DFT results

[GGA-PBEsol] layered hexagonal GaN alloyed with Sr and Ge (12.5% and 12.5% of the cation sublattice, respectively), flat layers imposed, zero external stress, random alloy modelled by one Ga36Sr6Ge6N48 SQS (remark: not checked against measurements): unit-cell dimension a = 3.436 angstrom, unit-cell parameter c = 4.756 angstrom